Computed values

Calculations on [InF$_6$]3- (solvent: water) (octahedral, singlet) with B3LYP-D4/C-PCM with 12 explicit outer waters yield a mean In–F bond distance of 2.114 Å, a number of solute–outer water hydrogen bonds with the solute as donor of 0.00 and a number of hydrogen bonds donated to the solute by outer-shell water molecules of 10.